First-principles data

CdK2SiTe4 in I-42m, no. 121, (100) surface plane, film thickness 8.5 Å
functional: PBEsol
ionization energy: 5.36 eV

CaAuCuGe2 in I-4m2
functional: PBEsol
frequency of the lowest Γ-point optical mode (negative values denote imaginary frequencies): 27.11 cm⁻¹